Cu₄ZnCdAl₂Te₈ in #38 by DFT-LDA (remark: doubtful: it includes the strain energy of another functional's geometry) -> Cu₂ZnAlTe₄–Cu₂CdAlTe₄ mixing energy (I-42m endmembers as reference) 2.005 meV atom⁻¹